First-principles data

With DFT-r2SCAN, we obtain for Na substituting for Ca in CaLaAl2Si2 (P-3m1) (1 in 4) an energy of substitution of 1.52 eV.

With DFT-r2SCAN, we obtain for Ge incorporated on the Al sublattice (site 1 of 4) in Ga4Al4N7P (Pm) (1 in every 8 substituted) an energy of substitution of 3.65 eV.

With r²SCAN+D3(BJ), we obtain for Ba incorporated on the Fr sublattice (next to 3 Cl and 3 H) in Fr3HCl2 (P-3m1) (1 in every 12 substituted) (remark: doubtful: the cell, or its vacuum, may be too small for this result) an energy of substitution of 0.14 eV.

With MACE-MPA-0 (machine-learned potential), we obtain for As incorporated on the Si sublattice in α-iron disilicide (1 in every 16 substituted) an energy of substitution of 1.07 eV.

Calculations on Se incorporated on the Br sublattice in KHBr2 (I4/mcm) (1 in every 16 substituted) with r²SCAN+rVV10 yield an energy of substitution of 2.53 eV.

With DFT (LDA), we obtain for N incorporated on the Se sublattice in AgIn5S4Se4 (P-42m) (1 in every 8 substituted) (remark: doubtful: it includes the strain energy of another functional's geometry) an energy of substitution of 2.39 eV.

With DFT-HSE06, we obtain for Zr incorporated on the Sc sublattice in Sc2Se (P6_3/mmc) (1 in every 16 substituted) (remark: doubtful: the cell isn't fully relaxed) an energy of substitution of 0.00 eV.

Calculations on Rh incorporated on the Co sublattice in La5CoSn (P4/mmm) (1 in every 4 substituted) with PET-OMat-S (machine-learned potential) yield an energy of substitution of -1.30 eV.

With DFT-r2SCAN, we obtain for Mg substituting for Cd (site 5 of 5) in Cd5Zn2Se3Te4 (P1) (1 in 10) an energy of substitution of -1.18 eV.

Calculations on Ga substituting for Hg (site 2 of 2) in CdHg3Te4 (P-4m2) (1 in 12) with DFT-HSE06 yield an energy of substitution of 0.39 eV.

Calculations on Ga incorporated on the Sn sublattice in LaRhSn (P31m) (1 in every 9 substituted) with DFT-r2SCAN yield an energy of substitution of 0.37 eV.

With DFT-r2SCAN, we obtain for Ge incorporated on the vanadium sublattice in A15 V3Au (1 in every 24 substituted) an energy of substitution of 0.00 eV.

Calculations on Al incorporated on the Hf sublattice in HfSi2 (hafnium disilicide) (C2/c) (1 in every 10 substituted) with DFT-r2SCAN yield an energy of substitution of 3.77 eV.

With MS1, we obtain for Pb incorporated on the Mg sublattice in MgLa2InN (P4/mmm) (1 in every 6 substituted) (remark: doubtful: it includes the strain energy of another functional's geometry) an energy of substitution of 0.34 eV.

With HSE06+D3(BJ), we obtain for P incorporated on the Se sublattice (site 3 of 3) in WSe6ICl6 (P-1) (1 in every 12 substituted) an energy of substitution of 0.62 eV.

Calculations on Ru incorporated on the Mn sublattice (site 2 of 2) in MnP4 (manganese tetraphosphide) (Cc) (1 in every 8 substituted) with DFT-r2SCAN yield an energy of substitution of -0.49 eV.

Calculations on Ag incorporated on the Sn sublattice in kesterite CZTS (1 in every 4 substituted) with DFT-PBEsol yield an energy of substitution of 1.67 eV.

Calculations on P incorporated on the S sublattice (site 3 of 3) in ordered ZnS0.6Te0.4 (R3m) (1 in every 12 substituted) with MACE-MPA-0 (machine-learned potential) yield an energy of substitution of 1.12 eV.

With rev-vdW-DF2, we obtain for In incorporated on the Pd sublattice (11-fold site) in Pd2Ge (P31m) (1 in every 18 substituted) (remark: doubtful: it includes the strain energy of another functional's geometry) an energy of substitution of 0.91 eV.

With SevenNet-l3i5+D3(BJ) (machine-learned potential), we obtain for Ca incorporated on the In sublattice in corundum-type indium oxide (R-3c) (1 in every 16 substituted) an energy of substitution of -1.84 eV.

Calculations on W substituting for Ta in Ti3TaIn2C2 (P3m1) (1 in 4) with optB86b-vdW (remark: doubtful: it includes the strain energy of another functional's geometry) yield an energy of substitution of 0.87 eV.

With r²SCAN+SOC, we obtain for Sn incorporated on the Se sublattice (site 1 of 4) in 4Hc-tantalum diselenide (1 in every 24 substituted) (remark: doubtful: it includes the strain energy of another functional's geometry) an energy of substitution of 2.60 eV.

With mBEEF, we obtain for Be substituting for Pd in Pd2In3 (P-3m1) (1 in 18) (remark: doubtful: it includes the strain energy of another functional's geometry) an energy of substitution of 1.95 eV.

With r²SCAN-L, we obtain for Nb incorporated on the Rh sublattice in PdRhSe3 (R-3) (1 in every 6 substituted) (remark: doubtful: it includes the strain energy of another functional's geometry) an energy of substitution of -0.82 eV.